DFT results

self-supporting (011)-cut sheet of orthorhombic HfO2 (polar space group Pmn2_1, No. 31) made up of 5 layers of cations, indexed on a 3.4 × 5.1 × 3.8 Å cell, with 4 H2O taken up on each face per 43 Å² cell, faces named by its polarization as cut by r²SCAN+rVV10 (remark: not checked against measurements; the film left that phase as it relaxed, and what it became depends on the search) -> half the slab's total excess 2D stress along the 6.81 Å lattice vector (tensile positive) 3.98 N/m, half the slab's total excess 2D stress perpendicular to the 6.81 Å lattice vector (tensile positive) -3.20 N/m, magnitude of the shear component of the excess stress per face along the 6.81 Å axis 1.55 N/m